With PBEsol on r2SCAN+rVV10 geometries, we obtain for the 180° polarization domain wall on the (010) plane of orthorhombic Hf0.857Y0.071Nb0.071O2 (space group No. 29, Pca2_1) (opposite tetragonal pattern on the two sides, polar layers in registry, local Pbca structure, one random alloy configuration, 168-site supercell) (remark: not checked against measurements) a DW energy of -37 mJ/m² and a mean energy barrier for flat domain-wall motion by one step, with O passing through the cation plane of 265 mJ/m².